adsorbed CoF on Co/Si-terminated CoSi(100) was studied in rev-vdW-DF2, where its net Bader charge of the adsorbate equals -0.64 e, its adsorption-induced work function change at a coverage of one adsorbate per 1.17 nm² equals 0.18 eV and its highest unscaled harmonic adsorbate frequency ω<sub>max</sub> equals 453 cm-1.